Simulation summary

formula  case  method  remark  (+1/0) charge transition level below the CBM [eV]  (0/-1) charge transition level below the CBM [eV]  (+1/0) charge transition level above the VBM [eV]  (0/-1) charge transition level above the VBM [eV]
N on O's site in amorphous InGaZnO4 of low density (4.75 g/cm³)  at an O site originally bonded to Ga at 1.82 Å, In at 2.07 Å, In at 2.17 Å  r2SCAN  a learned potential made the glass; not checked against measurements, and a related check on crystals missed; a single hole may be bound too weakly; one site in one model  1.52  0.17  0.08  1.43